Simulation summary

Ag3Sb2 in Ibam | r2SCAN | DOS near EF (about ±0.2 eV) 0.411 states/eV per atom
Cs2Ca2H2Cl3F in Fmmm | HSE06 | atomic volume 25.8 Å³/atom
KSeO4 in P-1 | MACE-MPA-0+D3(BJ) (machine-learned potential) | B0 22 GPa
ZrSc5AlAs2 in Amm2 | rev-vdW-DF2 (remark: doubtful: it includes the strain energy of another functional's geometry) | formation energy -0.72 eV atom⁻¹
CuAgCdGeSe2Te2 in P1, +2% axial strain in the [010] direction | r²SCAN0 | calculated electronic band gap 1.40 eV
RuCoNiCu2Al5 in Amm2 | PBEsol | magnetic moment 0.01 μB/atom
HfFe4Al in F-43m, spin-parallel state | HSE06 | largest local spin magnetic moment μ_spin 2.460 μB
ScHfAu4Si2 in Amm2 | HSE06 | DOS near EF (about ±0.2 eV) 0.221 states/eV per atom